Simulation summary

1. V₂Cr₃ [I4/mmm], Cr_V⁰ center, 25-atom supercell, V-rich conditions: MACE-MPA-0 (machine-learned potential) formation energy E_f 0.4 eV
2. NaMg₂AlS₄ [I4̄2m], Mg_Al⁰ center, 64-atom cell, chemical potentials of the pure elements: BEEF-vdW (remark: doubtful: it includes the strain energy of another functional's geometry) formation energy E_f 1.9 eV
3. Pd₁₂AuSn₃ [P4/mmm], V_Pd⁰ center (site 3 of 5), 32-atom cell, chemical potentials of the pure elements: MACE-MPA-0 (machine-learned potential) formation energy E_f 1.0 eV
4. Ba₄RhO₆ [I4/mmm], V_O⁰ center (next to 6 Ba), 33-atom cell, chemical potentials of the pure elements: HSE06 hybrid DFT (remark: doubtful: it includes the strain energy of another functional's geometry) formation energy E_f 2.6 eV
5. Cd₅ZnSeTe₅ [Cm], Cuᵢ⁰ center, 36-atom cell, chemical potentials of the pure elements: MACE-MPA-0 (machine-learned potential) formation energy E_f 1.1 eV
6. Ba₃InSb₂O₉ [P3̄m1], V_Ba⁰ center (site 1 of 2), 45-atom cell, chemical potentials of the pure elements: SCAN (remark: doubtful: it includes the strain energy of another functional's geometry) formation energy E_f 5.4 eV
7. AgCu₄In [F4̄3m], In_Cu⁰ center, 24-atom cell, chemical potentials of the pure elements: DFT (PBEsol) (remark: doubtful) formation energy E_f 0.3 eV
8. ordered Cd₀.₅Zn₀.₅O [Cmmm], V_O⁰ center (next to 2 Zn), 32-atom cell, chemical potentials of the pure elements: GAM (remark: doubtful: it includes the strain energy of another functional's geometry) formation energy E_f 2.6 eV